First-principles data

Calculations on C36 HfZn₂ with r²SCAN yield a highest magnetic moment on any atom of 0.61 Bohr magnetons, a magnetisation μ0M of 0.25 T, an absolute value of the spin polarization at EF of 12 % and an energy of the lowest non-ferromagnetic order relative to the ferromagnetic state of 11 meV per magnetic atom.